Q: What does r2SCAN+rVV10//rev-vdW-DF2 give for the dissociation of adsorbed TiF4 into adsorbed TiF3 and F on Si/Ti-terminated C54 TiSi2(131) (a < b < c setting) (remark: the same calculation in rev-vdW-DF2 missed its lab check; the barrier may be too low, as DFT didn't follow the whole path)?
A: The intrinsic activation energy of the surface step, from the adsorbed reactant is 0.36 eV and the TS energy vs. gas-phase reactant is -2.55 eV.

Task: estimate the optB88-vdW//rev-vdW-DF2 result for the elementary step AlH2Cl* → AlH2* + Cl* on D0₂₃-type ZrAl3(110) with Al termination (remark: the same calculation in rev-vdW-DF2 missed its lab check).
Answer: intrinsic activation energy of the surface step, from the adsorbed reactant 0.32 eV and TS energy vs. gas-phase reactant -1.77 eV

Task: estimate the r2SCAN+rVV10//rev-vdW-DF2 result for the reaction CH3CH2OH* → CH3CH2O* + H* on Ru(0001) precovered with 2.5 acac per nm² (1.59 nm² cell, acac: acetylacetonate) (remark: the same calculation in rev-vdW-DF2 missed its lab check on clean surfaces' barriers; the barrier may be too high, as the path starts above the reactants' lowest state).
Answer: intrinsic activation energy of the surface step, from the adsorbed reactant 1.00 eV

Q: What does r2SCAN+rVV10//rev-vdW-DF2 give for the reaction Rh(C2H4)2(Cp)* → Rh(C2H4)2* + (Cp)* on Rh(211) precovered with 7.9 NH per nm² (slab cell with a surface area of 1.78 nm²) (remark: the same calculation in rev-vdW-DF2 missed its lab check on clean surfaces' barriers; the slab's lower magnetic state isn't used)?
A: The intrinsic activation energy of the surface step, from the adsorbed reactant is 0.62 eV.

Q: What does optB88-vdW//rev-vdW-DF2 give for the reaction Sc(cyclo[CCHCHCHCH])(Me-amd)(Cp)* → Sc(Me-amd)(Cp)* + cyclo[CCHCHCHCH]* on Sc/Si-terminated ScSi(010) (axes c < a < b) (Me-amd: N,N'-dimethylacetamidinate) (remark: the same calculation in rev-vdW-DF2 missed its lab check; an adsorbate's ring lies on the surface, and has nearly left its metal; the saddle is mainly another motion than the bond's breaking)?
A: The intrinsic activation energy of the surface step, from the adsorbed reactant is 0.24 eV.

Task: estimate the rev-vdW-DF2 result for the reaction Rh(CH2CHCH2)(CO)2* → Rh(CH2CHCH2)(CO)* + CO* on Si-terminated MnP-type RhSi(011) (axes b < a < c) precovered with 7.6 CH3 per nm² (slab cell with a surface area of 1.58 nm²) (remark: this method missed its lab check on clean surfaces' barriers; the layer rearranges into a higher form than its reference, and a lower one may exist; the barrier may be far too high, as the path may not begin at the reactant's lowest pose; the search may have missed a lower arrangement of the layer).
Answer: intrinsic activation energy of the surface step, from the adsorbed reactant 0.82 eV

Q: What does rev-vdW-DF2 give for the elementary step MoO2Cl2* → MoO2Cl* + Cl* on the Si termination of Mo3Si(110) at 14.8 nm⁻² H precoverage (slab cell with a surface area of 1.35 nm²) (remark: this method missed its lab check on clean surfaces' barriers; the layer rearranges into a higher form than its reference, and a lower one may exist; an adsorbed state may be short-lived)?
A: The intrinsic activation energy of the surface step, from the adsorbed reactant is 0.51 eV.

Q: What does rev-vdW-DF2 give for CoSi2(110), Co/Si-terminated: CN* → C* + N* (remark: this method missed its lab check)?
A: The intrinsic activation energy of the surface step, from the adsorbed reactant is 1.33 eV.

Task: estimate the rev-vdW-DF2 result for the elementary step AlCl3* → AlCl2* + Cl* on the Al termination of Al3Ti(110) at 8.6 nm⁻² Br precoverage (slab cell with a surface area of 1.4 nm²) (remark: this method missed its lab check on clean surfaces' barriers; the surface itself rearranges; the layer has a lower arrangement that the search missed; the layer rearranges into a higher form than its reference, and a lower one may exist; may include a further rebuilding of the surface; only an estimate, as no saddle converged).
Answer: intrinsic activation energy of the surface step, from the adsorbed reactant 1.08 eV

Q: What does r2SCAN+rVV10//rev-vdW-DF2 give for the elementary step AlCl3* → AlCl2* + Cl* on RhAl(110) (Al/Rh termination) precovered with 5.9 Cl nm⁻² (slab cell with a surface area of 1.01 nm²) (remark: the same calculation in rev-vdW-DF2 missed its lab check on clean surfaces' barriers; an adsorbed state may be short-lived; the saddle has no imaginary mode on a rigid slab; the layer rearranges into a higher form than its reference, and a lower one may exist)?
A: The intrinsic activation energy of the surface step, from the adsorbed reactant is 0.56 eV.

Task: estimate the RPBE//rev-vdW-DF2 result for CH2CHCH2* dissociation to CH2CHCH* + H* at the (100) surface of iridium.
Answer: intrinsic activation energy of the surface step, from the adsorbed reactant 0.38 eV

Task: estimate the rev-vdW-DF2 result for H transfer from adsorbed SiHI2 to the Mo/Si-terminated tetragonal MoSi2(110) surface to give SiI2* and H* (remark: this method missed its lab check).
Answer: intrinsic activation energy of the surface step, from the adsorbed reactant 0.86 eV

Task: estimate the RPBE//rev-vdW-DF2 result for the fragmentation of surface-bound SiH3N(CH3)2 into N(CH3)2 and SiH3 adsorbates on Si-terminated TaSi2(10-12) after preadsorption of 7.9 × 10¹⁴ Br atoms/cm² (slab cell with a surface area of 1.53 nm²) (remark: the surface itself rearranges; an adsorbed state may be short-lived; it may split as it lands; the layer has a lower arrangement that the search missed; the saddle has no imaginary mode on a rigid slab; the layer rearranges into a higher form than its reference, and a lower one may exist; may include a further rebuilding of the surface; a lower path, on which other bonds change too, may exist; the reactant is unbound in this method, so this means little).
Answer: intrinsic activation energy of the surface step, from the adsorbed reactant 4.95 eV

Task: estimate the r2SCAN+rVV10//rev-vdW-DF2 result for decomposition of adsorbed cyclic CCCH2CHCHCHCHCH2 into adsorbed cyclic CCCH2CHCHCHCHCH plus adsorbed H on θ-CuAl2(101) with Al/Cu termination (remark: the same calculation in rev-vdW-DF2 missed its lab check).
Answer: intrinsic activation energy of the surface step, from the adsorbed reactant 1.12 eV

Task: estimate the RPBE//rev-vdW-DF2 result for transfer of the CH3N(CH3)CH2CHN(CH3)CH3 ligand from adsorbed Ni(CH3N(CH3)CH2CHN(CH3)CH3) to the Ni(111) surface, giving Ni* and CH3N(CH3)CH2CHN(CH3)CH3*.
Answer: intrinsic activation energy of the surface step, from the adsorbed reactant 1.48 eV

Task: estimate the r2SCAN+rVV10//rev-vdW-DF2 result for the fragmentation of surface-bound Nb(CH3)3Cl2 into Nb(CH3)2Cl2 and CH3 adsorbates on Si-terminated NbSi2(10-12) after preadsorption of 9.8 × 10¹⁴ H atoms/cm² (slab cell with a surface area of 1.53 nm²) (remark: the same calculation in rev-vdW-DF2 missed its lab check on clean surfaces' barriers; the layer rearranges into a higher form than its reference, and a lower one may exist).
Answer: intrinsic activation energy of the surface step, from the adsorbed reactant 0.08 eV, TS energy vs. gas-phase reactant -0.65 eV and ΔEa,app (covered − clean), with gas-phase reference states 0.85 eV